First-principles data

crystal	space group	method	remark	formation enthalpy [eV/atom]
Mn$_{2}$GeSn	P4/mmm	DFT-PBEsol	not the ground state	0.1
W$_{3}$Ni$_{4}$	I4/mmm	DFT-r2SCAN	-	0.1
CrMnF6	R-3	DFT-r2SCAN	-	-2.9
Ga$_{4}$AlBP$_{4}$Sb$_{2}$	Cm	WC	doubtful: it includes the strain energy of another functional's geometry	-0.2
Sr6FeCoC8	P-1	DFT-r2SCAN	doubtful	-0.1
Nb$_{9}$Fe$_{2}$Co$_{2}$Si	I4/mcm	DFT-PBE	-	-0.2
TlAuCdS$_{2}$	P2/c	DFT (LDA)	-	-0.4
Na2GeN2	C2/m	RPA@r2SCAN	doubtful: it includes the strain energy of another functional's geometry	0.1